Crystal & System & Method & Remark & Lowest harmonic frequency in the band [1/cm] & Maximum harmonic wavenumber among the band's modes [1/cm] \\
\hline
low-cristobalite SiO2(101) (single-silanol coverage: 4.9 nm⁻²) & band of the O-H stretch of weakly hydrogen-bonded OH bonded to Si (2 modes per cell) at the reacting site before the step B-O-H* + HfCl4 → B-O-HfCl3* + HCl (earlier: BCl3 binds at O-H and loses Cl as HCl, then H2O replaces the grafted group's Cl with OH, releasing HCl (twice)), 1.6 nm² supercell & r²SCAN+rVV10 & such values missed their lab check in r2SCAN+rVV10 & 3742 & 3759 \\